## gas-phase negative ion formation via e⁻ + SbOBr → SbO + Br⁻
B2GP-PLYP-D3(BJ)//ωB97X-D3(BJ) results
remark: not checked against measurements
thermochemical threshold at 0 K: -0.41 eV

## gas-phase electron-impact dissociative ionization e + AlHFCl → AlFCl⁺ + H + 2e
PBE0-D3(BJ)//ωB97X-D3(BJ) results
remark: not checked against measurements
thermochemical threshold at 0 K: 11.72 eV